Computed values

| crystal | system | method | remark | interaction energy at a separation of 1.1 Å [eV] | interaction energy at a separation of 1.2 Å [eV] | interaction energy at a separation of 1.3 Å [eV] | interaction energy at a separation of 1.4 Å [eV] | interaction energy at a separation of 1.5 Å [eV] | interaction energy at a separation of 1.6 Å [eV] |
|---|---|---|---|---|---|---|---|---|---|
| isolated neutral Si–Tc diatomic system | state: lowest found, energy reference: free atoms | scalar-relativistic MP2 | not checked against measurements | 62.15 | 38.11 | 22.79 | 13.08 | 6.903 | 2.693 |